Simulation summary

perovskite strontium tantalum oxynitride(101) surface, terminated by half a plane of SrN, with O beneath
functional: r2SCAN
surface energy σ: 1.55 J/m²

Na₂Pd₃O₄(011) surface [Immm, orthorhombic], terminated by half a plane of Pd, with O beneath
functional: r2SCAN
surface energy σ: 1.32 J/m²

YCu₂Sn₂(102) surface [P4/nmm, tetragonal], Cu-terminated, with Y beneath
functional: r2SCAN
surface energy σ: 0.85 J/m²

Pb₂O₃ (dilead trioxide) [P2₁/c, monoclinic], (100) surface, Pb-terminated, with O and O beneath
functional: r2SCAN
surface energy σ: 0.42 J/m²

InSb₂S₄F(101̄) surface [C2/m, monoclinic], S-terminated, with SbF beneath
functional: r2SCAN+rVV10
surface energy σ: 0.22 J/m²

CrB-type niobium monoboride(110) surface, Nb-terminated, with B beneath
functional: r2SCAN
surface energy σ: 4.28 J/m²

MgAu₂Ga(101̄0) surface [P6₃/mmc, hexagonal], terminated by half a plane of Ga, with MgAu₂ beneath
functional: r2SCAN
surface energy σ: 1.09 J/m²

Ta2Co [I4/mcm], (101) surface, ending in Ta over Co
functional: r2SCAN
surface energy σ: 3.02 J/m²

BiZnF₆(101̄0) surface [P3̄1c, trigonal], ZnF₂-terminated, with 2 F beneath
functional: r2SCAN
surface energy σ: 0.43 J/m²

2H-copper(I) chromite(101̄0) surface, CuO₂-terminated, with 2 Cr beneath
functional: r2SCAN+U
surface energy σ: 1.24 J/m²

ordered In₀.₈₇₅Al₀.₁₂₅Sb(100) surface [F4̄3m, cubic], terminated by half a plane of In, with 4 Sb beneath
functional: r2SCAN+rVV10
surface energy σ: 0.69 J/m²

Zn2FeAl3O8 [R-3m], (01-15) surface, ending in half a plane of Al over 2 O
functional: r2SCAN+U
surface energy σ: 1.94 J/m²

Sn₄P₃ (tetratin triphosphide) [R3̄m, rhombohedral], (101̄4) surface, Sn-terminated, with P beneath
functional: r2SCAN
surface energy σ: 0.44 J/m²

GdP₅(101̄) surface [P2₁/m, monoclinic], terminated by 2 P, with GdP₂ beneath
functional: r2SCAN
surface energy σ: 0.91 J/m²

Tm₃Ir(100) surface [Pnma, orthorhombic], terminated by 2 Tm, with Ir beneath
functional: r2SCAN
surface energy σ: 1.21 J/m²

antiferroelectric potassium cyanide(010) surface, KCN-terminated, with KCN beneath
functional: r2SCAN
surface energy σ: 0.13 J/m²